Calculated properties

Crystal; Space group; Case; Functional; Remark; Result
K2 Na1 P1; P6₃/mmc; (11-20) surface, atoms: as cut; r²SCAN+rVV10; -; "ionisation potential from a semi-local functional 3.62 eV; semi-local DFT electron affinity (EA) 2.81 eV"
HF with formic acid, 280 °C, 15000 Pa; -; -; PySCF (B3LYP, small basis); the pressure is the additive's, beside 1,000 Pa of HF; "proportion of the nitride etch rate attributable to the co-reactant 0.76; saddle point energy for additive-assisted oxide etching 0.09 eV; log₁₀ of the nitride etch rate (ER) in nanometers per minute -1.24; log₁₀ of the selectivity S for nitride 2.23"
Au1 Li2 Na1; Fm-3m; -; DFT-LDA; -; "volumetric mass density 5.89 g/cm³; electronic density of states at the Fermi level N(EF) 0.32 per eV per atom"
PbCd2Br6; R-3m; -; DFT (r2SCAN); -; high-frequency dielectric constant ε∞ (r2SCAN) 4.13
1.5% tensile-strained F/Si₆/methyl film doped with 1.7×10¹³ holes/cm²; -; -; DFT (r2SCAN); -; Stark-induced change in the band gap -58 meV
B2 ZrPd; Pm-3m; -; DFT (r2SCAN); -; "volumetric mass density 8.82 g/cm³; formation energy with respect to competing phases 103 meV atom⁻¹; cohesive energy Ec 5.47 eV/atom; electronic density of states at the Fermi level N(EF) 1.08 per eV per atom"
C1 Pa1 Ru3; Pm-3m; -; DFT (r2SCAN); -; enthalpy of formation -0.33 eV/atom
Mo2 Re1 Si6; I4/mmm; (110) surface; RPBE; -; "carbon adsorption energy calculated with the RPBE functional 1.74 eV; oxygen adsorption energy calculated with the RPBE functional -0.50 eV; difference in energy of adsorption (C minus O) at the GGA-RPBE level 2.24 eV"
Ca2 Mg1 O6 Te1; R-3; -; DFT (r2SCAN); -; enthalpy of formation -2.53 eV/atom
rock salt thorium(IV) carbide; -; (100) surface; DFT (PBE); -; surface energy γ 0.84 J m⁻²
Cs2 Pb5 Pt3; R-3m; -; DFT (PBE); -; cell volume per atom 41.2 Å^3/atom
double perovskite Ba2ScTaO6; Fm-3m; -; an optimally tuned hybrid (PBE-based, with a spin-orbit correction); -; calculated band gap indirectness (E_dir − Eg) from the optimally tuned hybrid 0.00 eV
SnSe, doped with 10^18.68 cm⁻³ Li, grown at 340 °C with anion share 1; -; -; our DFT code (r²SCAN); in holes, at the solubility limit; log10 of the doping limit per cubic centimeter 19.73
Al2 C2 Zr1; P6₃/mmc; -; DFT (r2SCAN); -; net spin moment 0.00 μ_B/atom
Rb3NaW2O8; P-3m1; -; DFT (r2SCAN); -; net spin moment 0.00 μ_B/atom
Cs2 Ge2 O3; I2₁3; -; r²SCAN+rVV10; -; cell volume per atom 22.1 Å^3/atom